Q: What does PBEsol+D3(BJ) give for B₂SbAs (P4̄m2, no. 115)?
A: The Voigt–Reuss–Hill shear modulus is 106.7 GPa, the isotropic Young's modulus in the Voigt–Reuss–Hill (VRH) scheme is 249.9 GPa, the elastic stiffness coefficient c11 is 281.8 GPa, the elastic stiffness coefficient c12 is 24.26 GPa and the elastic stiffness coefficient c13 is 72.03 GPa.

Q: What does MACE-MPA-0 (machine-learned potential) give for SnGe5N8 (R-3m)?
A: The Voigt–Reuss–Hill shear modulus is 128.3 GPa, the isotropic Young's modulus in the Voigt–Reuss–Hill (VRH) scheme is 315.1 GPa, the elastic stiffness coefficient c11 is 388.8 GPa, the elastic stiffness coefficient c12 is 117.9 GPa, the elastic stiffness coefficient c13 is 84.15 GPa and the elastic stiffness coefficient c33 is 388.3 GPa.

Q: What does PET-OMat-S (machine-learned potential) give for CoAuSn₈ (C222, no. 21)?
A: The Voigt–Reuss–Hill shear modulus is 20.61 GPa, the isotropic Young's modulus in the Voigt–Reuss–Hill (VRH) scheme is 54.42 GPa, the Poisson's ratio νH in the Hill approximation is 0.321, the speed of sound (longitudinal, polycrystalline) is 3.091 km/s, the speed of sound (shear waves, polycrystal) is 1.588 km/s and the Debye characteristic temperature from elastic data is 182.3 K.

Task: estimate the SevenNet-0 (machine-learned potential) result for In₂SiO₅ (Pnma, no. 62).
Answer: Voigt–Reuss–Hill shear modulus 42.23 GPa, isotropic Young's modulus in the Voigt–Reuss–Hill (VRH) scheme 113.3 GPa, Poisson's ratio νH in the Hill approximation 0.342, speed of sound (longitudinal, polycrystalline) 5.908 km/s, speed of sound (shear waves, polycrystal) 2.895 km/s and Debye characteristic temperature from elastic data 402.5 K